Formula	Symmetry	Theory	E_f [eV/atom]
MoMgSe4	P2/c, #13	vdW-DF2	-0.53